First-principles data

formula; space group; theory; result
RbLaGeSe4; No. 4; r2SCAN+rVV10; "nearest neighbours (Ge–Se) 2.33 Å; nearest neighbours (La–Se) 3.05 Å; nearest neighbours (Rb–Se) 3.44 Å"
NiGeP; Pmn21; r²SCAN; "nearest neighbours (Ni–P) 2.23 Å; nearest neighbours (Ge–P) 2.37 Å"
SrICl; P21/m; r2SCAN+rVV10; "nearest neighbours (Sr–Cl) 2.88 Å; nearest neighbours (Sr–I) 3.38 Å"
Mg17Al11Sn; No. 8; r²SCAN; "nearest neighbours (Al–Al) 2.67 Å; nearest neighbours (Al–Sn) 2.80 Å; nearest neighbours (Mg–Al) 2.85 Å; nearest neighbours (Mg–Mg) 3.00 Å"
AlRuIrO6; No. 163; r²SCAN; "nearest neighbours (Al–O) 1.88 Å; nearest neighbours (Ir–O) 1.97 Å; nearest neighbours (Ru–O) 1.97 Å"
RbGePo3; No. 2; r2SCAN+rVV10; "nearest neighbours (Ge–Po) 2.67 Å; nearest neighbours (Rb–Po) 3.72 Å"
Ba3Y3MgSe8; No. 166; r2SCAN+rVV10; "nearest neighbours (Mg–Se) 2.84 Å; nearest neighbours (Y–Se) 2.87 Å; nearest neighbours (Ba–Se) 3.21 Å"
Ca2TeI2; No. 164; r2SCAN+rVV10; "nearest neighbours (Ca–I) 3.13 Å; nearest neighbours (Ca–Te) 3.18 Å"
LaRh3GaB; Cmcm; r²SCAN; "nearest neighbours (Rh–B) 2.04 Å; nearest neighbours (Rh–Ga) 2.41 Å; nearest neighbours (La–Rh) 2.99 Å"
Li3GdAt6; No. 5; r2SCAN+rVV10; "nearest neighbours (Li–At) 2.99 Å; nearest neighbours (Gd–At) 3.14 Å"
Mg3Pt2Ga; Fd-3m; r²SCAN; "nearest neighbours (Pt–Ga) 2.63 Å; nearest neighbours (Mg–Pt) 2.68 Å"
La2Ag2Al3; Cmcm; r²SCAN; "nearest neighbours (Al–Al) 2.55 Å; nearest neighbours (Ag–Al) 2.72 Å; nearest neighbours (La–Al) 3.22 Å"
Co2TiIn; No. 123; r²SCAN; "nearest neighbours (Co–Ti) 2.55 Å; nearest neighbours (Co–In) 2.75 Å"
Na4LiV3O8; No. 12; r2SCAN+U; "nearest neighbours (V–O) 1.89 Å; nearest neighbours (Li–O) 2.07 Å; nearest neighbours (Na–O) 2.25 Å"
C9H8Cl2O; No. 14; r2SCAN+rVV10; "nearest neighbours (C–H) 1.08 Å; nearest neighbours (C–O) 1.22 Å; nearest neighbours (C–C) 1.38 Å; nearest neighbours (C–Cl) 1.76 Å"
ThSc2; No. 166; r²SCAN; "nearest neighbours (Sc–Sc) 3.25 Å; nearest neighbours (Th–Sc) 3.34 Å"